Task: estimate the r2SCAN shifted to the HSE06 gap result for clinocervantite (antimony(III,V) oxide).
Answer: n(0) 2.14, high-frequency dielectric constant ε∞ 4.56, n(589 nm) 2.20, birefringence Δn at long wavelengths 0.122, Δn at 589 nm 0.138 and Abbe number Vd 24
Experimentally, SbO2 (phase not stated) has a refractive index of 2 (at 589 nm, 298 K).

Q: What does r2SCAN+U+rVV10 shifted to the HSE06 gap give for RbTl3Cr2Cl9 [P-3m1]?
A: The n(0) is 2.63, the high-frequency dielectric constant ε∞ is 6.92, the n(589 nm) is 1.76, the birefringence Δn at long wavelengths is 1.375, the Δn at 589 nm is 0.580 and the photon energy at which the direct absorption coefficient reaches 1 μm⁻¹ is 0.52 eV.

Q: What does r2SCAN shifted to the HSE06 gap + SOC give for K2PbF4 [Pbam]?
A: The n(0) is 1.58, the high-frequency dielectric constant ε∞ is 2.49, the n(589 nm) is 1.60, the birefringence Δn at long wavelengths is 0.024, the Δn at 589 nm is 0.025 and the Abbe number Vd is 35.

Q: What does r2SCAN shifted to the HSE06 gap give for FrPdF5 [Imma]?
A: The n(0) is 1.74, the high-frequency dielectric constant ε∞ is 3.04, the n(589 nm) is 1.85, the birefringence Δn at long wavelengths is 0.079, the Δn at 589 nm is 0.202 and the photon energy at which the direct absorption coefficient reaches 1 μm⁻¹ is 2.64 eV.